orthorhombic Al₂SSe₂ (space group No. 44) | HSE06+D3(BJ) | calculated smallest direct gap: 3.214 eV
laitakarite (Bi₄Se₃) (space group No. 166), ε_[1-100] = -4.5%, uniaxial | r²SCAN+D3(BJ) | lattice constant a: 4.142 Å | lattice constant c: 41.76 Å | density: 8.377 g/cm³ | mean distance to the nearest neighbour: 2.920 Å | shortest distance from Se to its first shell of neighbours: 2.850 Å | longest distance from Se to its first shell of neighbours: 3.082 Å; vs experimental value: unstrained Bi4Se3 (hexagonal axes, R-3m): a = 4.27, c = 40 Å (single crystal, X-ray diffraction)
half-Heusler ZrRhBi | MACE-MPA-0+D3(BJ) (machine-learned potential) (remark: without LO-TO splitting) | top optical phonon: 195 cm-1
tetragonal Ca₄ZnO₅ (space group No. 79), applied [001]–[110] shear of +5.4% | HSE06+BSE | refractive index at 589 nm with excitons: 2.050
orthorhombic BaPbTi₂O₆ (space group No. 25) | GGA-PBEsol | volume: 12.6 Å³/atom
monoclinic NiCuAl₂ (space group No. 8) | GGA-PBEsol | bulk modulus: 148 GPa
triclinic ordered TaAs₀.₇₅P₁.₂₅ (space group No. 1) | LDA | energy of mixing from TaAs2 and TaP2 in the C2/m structure: 14.33 meV/atom
tetragonal PtCo₂Si₂ (space group No. 127) | GGA-PBEsol | density of states within about 0.2 eV of the Fermi level: 0.589 states/eV per atom | shear modulus (Hill average): 88.44 GPa | Young's modulus (Hill average): 236.8 GPa | elastic constant C11: 377.0 GPa | elastic constant C12: 209.0 GPa | elastic constant C13: 152.4 GPa
hexagonal Sc₃ZnN (space group No. 176) | GGA-PBEsol | lowest optical phonon at the zone centre (negative if imaginary): 67.41 cm⁻¹
tetragonal Al₄NPAs₂ (space group No. 111), biaxially strained by -1% in the (001) plane | r²SCAN | volume: 18.2 Å³/atom
trigonal TiSnS₂Te₂ (space group No. 156), keeping the ZrSnS₂Te₂ lattice | LDA | density of states within about 0.2 eV of the Fermi level: 0.274 states/eV per atom
tetragonal BaPtCuGe₂ (space group No. 119) | HSE03+SOC | calculated band gap: 0.00 eV
tetragonal CdZn₂STe₂ (space group No. 119), ε_[001] = -3%, uniaxial | vdW-DF-C09 | calculated smallest direct gap: 1.022 eV
tetragonal Ta₃W₂Co (space group No. 123) | r²SCAN | density of states within about 0.2 eV of the Fermi level: 0.758 states/eV per atom
tetragonal TiNi₂Si₂ (space group No. 139) | LDA | lowest optical phonon at the zone centre (negative if imaginary): 182.8 cm⁻¹
tetragonal ordered AuIn₀.₅Al₀.₅Te₂ (space group No. 82), keeping the Ag₂InAlTe₄ lattice | HSE | calculated band gap: 0.47 eV
tetragonal LaAgSi (space group No. 109) | HSE | calculated band gap: 0.00 eV
tetragonal BaAgIn₆ (space group No. 123) | GGA-PBEsol | density: 7.196 g/cm³ | mean distance to the nearest neighbour: 2.958 Å | lattice constant a: 4.934 Å | lattice constant c: 8.854 Å | mean distance from the In site to its 5 nearest neighbours: 2.905 Å
orthorhombic NbMoSi (space group No. 69) | r²SCAN+SOC | volume: 15.3 Å³/atom
cubic NaBaSb (space group No. 216) | PBEsol+SOC | calculated smallest direct gap: 1.445 eV
tetragonal Ga₂S₅ (space group No. 87) | r²SCAN | energy of formation: -0.43 eV/atom
trigonal ordered GeSSe₀.₅Te₀.₅ (space group No. 156), keeping the Sn₂S₂SeTe lattice | rMS-RPBEl | density of states within about 0.2 eV of the Fermi level: 0.656 states/eV per atom
monoclinic ScAsO₄ (space group No. 13) | SevenNet-l3i5+D3(BJ) (machine-learned potential) (remark: without LO-TO splitting) | top optical phonon: 776 cm-1
orthorhombic CaLaFe₂C₂ (space group No. 74) | GGA-PBEsol | energy of formation: -0.22 eV/atom
HfS2BrCl (space group P1) | rVV10 (remark: doubtful) | mean electron mass: 2.80 m_e
tetragonal Ca₃PN₃ (space group No. 123) | rSCAN (remark: doubtful: it includes the strain energy of another functional's geometry) | energy of formation: -0.88 eV/atom
Ag2TaAsO6 (space group P-1) | GGA-PBEsol | volume: 14.4 Å³/atom
Ga2Al2P3Sb (space group C2) | DD-r²SCANH | calculated smallest direct gap: 1.913 eV
cubic CuY₃N (space group No. 221) | GGA-PBEsol | energy of formation: -0.69 eV/atom
monoclinic K₂PbSSe (space group No. 11) | GGA-PBEsol | bulk modulus: 15 GPa
Zr2AlC MAX phase (space group P63/mmc) | PET-OMAD-S (machine-learned potential) | volume: 16.9 Å³/atom
rhombohedral Ga₇As₃Sb₄ (space group No. 160) | r²SCAN (remark: without LO-TO splitting) | top optical phonon: 258 cm-1